First-principles data

niobium molybdenum aluminum carbide (Nb₃MoAl₂C₂) (P3m1, #156); HSE; softest optical mode frequency at q = 0 (negative if unstable): 86.88 cm-1
K₂PdBr₃Cl (Amm2, #38); r²SCAN; strong optical absorption onset E_onset at 10 μm⁻¹: 3.084 eV; reflectance at 589 nm: 11.56 %; 589 nm refractive index: 2.030; extinction coefficient k at 589 nm: 0.012; 193 nm refractive index: 1.677; extinction coefficient k at 193 nm: 0.271
W-Cu-Pt-Pd compound W₂Cu₅Pt₇Pd₂ (I-42m, #121); EAM (force field); polycrystalline shear modulus in the Voigt-Reuss-Hill approximation: 53.70 GPa; Young's modulus (Voigt–Reuss–Hill average): 148.8 GPa; C11: 308.4 GPa; C12: 151.8 GPa; C13: 203.0 GPa; C33: 227.6 GPa
strontium lead niobium oxide (SrPbNb₄O₁₂) (P2/m, #10), same cell size and shape as BaSrNb₄O₁₂; HSE; calculated smallest valence-to-conduction band gap at the same k-point: 4.430 eV
Ga₂Sb₄N₃P₃ (P3m1, #156); GAM; calculated bandgap energy: 0.00 eV
platinum nickel germanide (PtNi₃Ge₂) (P-6m2, #187); WC; N(E) within ~0.2 eV of E_F: 0.625 states/eV per atom
Au₅FCl₄ (I4/mmm, #139); HSE06@PBE; calculated bandgap energy: 1.87 eV
Pt3CoCu6Al2 (Cm); r²SCAN; average Pt-site bond length (first coordination sphere): 2.742 Å
Ga₂Al₂B₃N₇ (R3m, #160); MACE-MPA-0 (machine-learned potential); softest optical mode frequency at q = 0 (negative if unstable): 74.92 cm-1
Ag-Cu compound Ag₉Cu (P4/m, #83); r²SCAN; V/N: 16.8 Å3/atom
Fe-Co-Ni compound Fe₃Co₂Ni₇ (C2, #5), biaxial ε_∥ = +2%, (001) plane; PBEsol+SOC; calculated bandgap energy: 0.00 eV
Sc₂In₂P₃F₃ (C2, #5), uniaxially strained by -1.5% along [010]; GW (G0W0@PBE); calculated bandgap energy: 1.16 eV
Ca₄Ir₂TiPtN₄ (Fmmm, #69); PET-OMat-S (machine-learned potential); softest optical mode frequency at q = 0 (negative if unstable): 45.86 cm-1
Ba3Fe2O5 (Immm); CHGNet 0.3.0 (machine-learned potential) (remark: without LO-TO splitting); highest phonon wavenumber at q = 0 (without LO–TO splitting): 396 cm-1
hafnium telluride (HfTe₂) (P-3m1, #164); GGA-PBEsol; V/N: 28.6 Å3/atom
C6H3F5O3Se (P-1), at 1 GPa; PBEsol+D3; V/N: 10.2 Å3/atom